Computed values

Q: What does r2SCAN+U give for Ra2GdCu2CoO7 [Pmmm]?
A: The conduction-band density-of-states effective mass is 1.3 m_e, the effective density of states in the conduction band at 300 K is 3.6e+19 per cm³, the energy separation to the next conduction band of the same spin is 0.01 eV, the hole effective mass mp* is 0.62 m_e, the effective hole mass for density of states calculations is 2.9 m_e and the valence band effective density of states Nv at 300 K is 1.3e+20 per cm³.